DFT results

When a neutral S vacancy in SnS in P21/m (32-atom cell, Sn-rich) is calculated with LDA (remark: doubtful: it includes the strain energy of another functional's geometry), the defect formation energy is 1.17 eV. We ran r²SCAN+SOC on Te_Pb[0] (site 4 of 4) in Pb8STe7 in P-1 (32-atom cell, from the pure elements) (remark: doubtful: it includes the strain energy of another functional's geometry) and found that its defect formation energy is 1.62 eV. We ran PET-OMat-S+D3(BJ) (machine-learned potential) on Sn substituting for Bi in SrBi2O4 in R-3m (1 in 8) and found that its substitution energy is -0.36 eV. When V_Ba[0] in double perovskite WCdBa2O6 (30-atom cell) is calculated with r²SCAN, the net μ_spin per cell is 1.998 μB and the highest spin magnetic moment among all atomic sites is 0.289 μB. When Ni2PdCo(110) surface in P4/mmm (9.1 Å film) is calculated with rVV10 (remark: doubtful: it includes the strain energy of another functional's geometry), the γ_surf is 2.12 J/m2. When V_I[0] in EuBrI in Pnma (24-atom cell) is calculated with GGA-PBEsol, the net μ_spin per cell is 57 μB and the highest spin magnetic moment among all atomic sites is 6.962 μB. When Y2MgS3(110) surface in I4/mmm (10.7 Å film) is calculated with HSE, the calculated band-gap energy is 0.00 eV. When Sn2AuPd8(001) surface in Immm (17.9 Å film) is calculated with rev-vdW-DF2 (remark: doubtful: it includes the strain energy of another functional's geometry), the γ_surf is 1.52 J/m2.